DFT results

r2SCAN gives vanadium digermanide in P6$_{2}$22, No. 180 a near-Fermi-level density of states (DOS, window half-width ≈ 0.4 eV) of 0.493 states/eV per atom, a modulus of rigidity (Hill average) of 114.2 GPa, an aggregate Young's modulus Y (VRH) of 272.2 GPa, a C$_{11}$ of 280.1 GPa, a C$_{12}$ of 63.11 GPa and a C$_{13}$ of 70.78 GPa.
r2SCAN+rVV10 predicts that VMoSeTe$_{3}$ in C2/m, No. 12 has a near-Fermi-level density of states (DOS, window half-width ≈ 0.4 eV) of 0.570 states/eV per atom.
HISS gives luzonite Cu$_{3}$AsS$_{4}$ a near-Fermi-level density of states (DOS, window half-width ≈ 0.4 eV) of 0.003 states/eV per atom.
PBEsol predicts that a neutral Nb-on-Al antisite in NbPd2Al in P4/mmm (32-atom cell) has a near-Fermi-level density of states (DOS, window half-width ≈ 0.4 eV) of 0.685 states/eV per atom.
r2SCAN predicts that a neutral Ni vacancy (site 1 of 3) in VNi7 in P-6m2 (24-atom cell) (remark: doubtful) has a near-Fermi-level density of states (DOS, window half-width ≈ 0.4 eV) of 1.167 states/eV per atom, a near-E$_{F}$ spin polarization of -45.20 %, a total spin moment per cell of 4.63 μ_B and a largest local magnetic moment (spin contribution) of 0.705 μ_B.
HISS predicts that a neutral Cu vacancy (site 1 of 2) in Cu6InGa in P-6m2 (24-atom cell) has a near-Fermi-level density of states (DOS, window half-width ≈ 0.4 eV) of 0.250 states/eV per atom.
r2SCAN gives mercury incorporated on the gold sublattice in AuPd$_{4}$Ba$_{2}$Ge$_{3}$ in P$\bar{4}$m2, No. 115 (1 in every 4 substituted) a near-Fermi-level density of states (DOS, window half-width ≈ 0.4 eV) of 0.495 states/eV per atom.
r2SCAN+rVV10 predicts that In4GaAlSb6 in Pmm2 (remark: doubtful) has a near-Fermi-level density of states (DOS, window half-width ≈ 0.4 eV) of 0.419 states/eV per atom.
rev-vdW-DF2 gives bismuth incorporated on the silver sublattice in α′-InAg$_{3}$ in Pm$\bar{3}$m, No. 221 (1 in every 24 substituted) (remark: doubtful) a near-Fermi-level density of states (DOS, window half-width ≈ 0.4 eV) of 0.307 states/eV per atom.
r2SCAN+rVV10 gives copper incorporated on the chromium sublattice in CrNbN in P4/nmm, No. 129 (1 in every 8 substituted) a near-Fermi-level density of states (DOS, window half-width ≈ 0.4 eV) of 0.424 states/eV per atom.
PBEsol gives a neutral copper vacancy (next to 6 Al and 4 Cu) in Al$_{4}$Cu$_{5}$Co in C2/m, No. 12 (supercell of 30 atoms) a near-Fermi-level density of states (DOS, window half-width ≈ 0.4 eV) of 0.530 states/eV per atom, a near-E$_{F}$ spin polarization of -16.57 %, a total spin moment per cell of 1.895 μ_B and a largest local magnetic moment (spin contribution) of 0.622 μ_B.
rev-vdW-DF2 gives Ta substituting for Zr (next to 6 S) in Zr3S3Se2Te in P3m1 (1 in 12) a near-Fermi-level density of states (DOS, window half-width ≈ 0.4 eV) of 0.333 states/eV per atom.
HSE06 predicts that AlCo$_{3}$Sc$_{2}$ in R$\bar{3}$m, No. 166 (remark: doubtful: a missing or small moment may come from starting with too little spin, or none) has a near-Fermi-level density of states (DOS, window half-width ≈ 0.4 eV) of 0.662 states/eV per atom.
TASK predicts that phosphorus incorporated on the carbon sublattice (next to 3 Mo and 3 Ta) in Mo$_{5}$Ta$_{2}$C$_{3}$N$_{4}$ in P$\bar{6}$m2, No. 187 (doped with 16.7% phosphorus) has a near-Fermi-level density of states (DOS, window half-width ≈ 0.4 eV) of 0.404 states/eV per atom.
vdW-DF3-opt1 predicts that Pd5Al2 in P-1 has a near-Fermi-level density of states (DOS, window half-width ≈ 0.4 eV) of 0.395 states/eV per atom.
HSE03 predicts that a neutral C interstitial in AgSn2 in I4/mmm (27-atom cell) has a near-Fermi-level density of states (DOS, window half-width ≈ 0.4 eV) of 0.363 states/eV per atom.
SG4 predicts that Ga$_{3}$AlPd$_{2}$Pt$_{2}$Zr$_{4}$ in Imm2, No. 44 has a near-Fermi-level density of states (DOS, window half-width ≈ 0.4 eV) of 0.636 states/eV per atom.
PBEsol gives GaCuZr in F$\bar{4}$3m, No. 216 a near-Fermi-level density of states (DOS, window half-width ≈ 0.4 eV) of 0.207 states/eV per atom.
r2SCAN predicts that a neutral Ga vacancy in Ti3GaC in Cmmm (30-atom cell) has a near-Fermi-level density of states (DOS, window half-width ≈ 0.4 eV) of 0.696 states/eV per atom.
As measured, Fe (Im-3m) has an ordered moment of 2.22 μB (bcc, for Fe, polarised neutron diffraction). LDA predicts that bcc elemental iron has a near-Fermi-level density of states (DOS, window half-width ≈ 0.4 eV) of 1.012 states/eV per atom, a near-E$_{F}$ spin polarization of 27.46 % and a largest local magnetic moment (spin contribution) of 2.171 μ_B.
r2SCAN predicts that Au substituting for Pt (next to 6 Y) in Y6Pt13Ga4 in Im-3m (1 in 26) has a near-Fermi-level density of states (DOS, window half-width ≈ 0.4 eV) of 0.369 states/eV per atom.
r2SCAN+SOC gives a neutral niobium vacancy in NbTi$_{4}$C$_{3}$N$_{2}$ in R$\bar{3}$m, No. 166 (supercell of 40 atoms) a near-Fermi-level density of states (DOS, window half-width ≈ 0.4 eV) of 0.238 states/eV per atom.
r2SCAN gives a neutral interstitial hydrogen atom in Ni$_{6}$CoMn in C2/m, No. 12 (supercell of 32 atoms) a near-Fermi-level density of states (DOS, window half-width ≈ 0.4 eV) of 0.826 states/eV per atom, a near-E$_{F}$ spin polarization of -63.34 %, a total spin moment per cell of 38.67 μ_B and a largest local magnetic moment (spin contribution) of 3.599 μ_B.
HSE06 gives AgRh$_{3}$Ba$_{8}$ in R$\bar{3}$m, No. 166 a near-Fermi-level density of states (DOS, window half-width ≈ 0.4 eV) of 0.542 states/eV per atom.
r2SCAN gives the La_{Sr} defect in Sr₂CaInN in P4/mmm, #123 (1 of 16 replaced) a near-Fermi-level density of states (DOS, window half-width ≈ 0.4 eV) of 0.769 states/eV per atom.
r2SCAN predicts that a neutral gallium vacancy in SnGa$_{2}$Y$_{5}$ in Fmmm, No. 69 (supercell of 32 atoms) has a near-Fermi-level density of states (DOS, window half-width ≈ 0.4 eV) of 0.935 states/eV per atom.
PBEsol predicts that a neutral silicon vacancy (site 2 of 3) in ZnRu$_{6}$Si$_{5}$ in C2/m, No. 12 (supercell of 24 atoms) has a near-Fermi-level density of states (DOS, window half-width ≈ 0.4 eV) of 0.590 states/eV per atom.
rVV10 predicts that AlCo$_{3}$Y$_{2}$Ge$_{4}$ in P$\bar{4}$m2, No. 115 has a near-Fermi-level density of states (DOS, window half-width ≈ 0.4 eV) of 0.671 states/eV per atom and a largest local magnetic moment (spin contribution) of 0.000 μ_B.
PBEsol gives a neutral Cu-on-La antisite (20-fold site) in La3Ir7Cu2 in C2/m (36-atom cell) a near-Fermi-level density of states (DOS, window half-width ≈ 0.4 eV) of 0.791 states/eV per atom.
GAM predicts that neutral tantalum on the tungsten site in Ru$_{9}$WTa$_{2}$ in P4/mmm, No. 123 (supercell of 48 atoms) has a near-Fermi-level density of states (DOS, window half-width ≈ 0.4 eV) of 1.114 states/eV per atom.
LDA predicts that Sn$_{4}$Cu$_{4}$AuPd$_{3}$ in I4mm, No. 107 (remark: doubtful) has a near-Fermi-level density of states (DOS, window half-width ≈ 0.4 eV) of 0.415 states/eV per atom.
optPBE-vdW predicts that ZnRh$_{2}$Ir in I$\bar{4}$m2, No. 119 has a near-Fermi-level density of states (DOS, window half-width ≈ 0.4 eV) of 0.808 states/eV per atom.